compound & symmetry & case & functional & e²Qq/h of ¹¹⁵In [MHz] & quadrupole asymmetry parameter & site spin magnetisation (Voronoi-cell integration) [electrons] & integrated s spin density inside the atomic PAW sphere [electrons] & net p-electron spin within the atom's projector augmented-wave sphere [electrons] & atomic d spin population ρd (PAW sphere) [electrons] \\
\hline
bixbyite In2O3 & Ia-3 & N on O's site next to Zn on In's site, charge -1, spin 1/2, on the In site with 6 O at a mean 2.19 Å, about C1 symmetry, nucleus: In with 5 O at 2.15 to 2.28 Å and 1 N at 2.16 Å, 2.16 Å from the atom with the most spin & HSE & -122 & 0.65 & -0.005 & -0.007 & -0.006 & 0.002 \\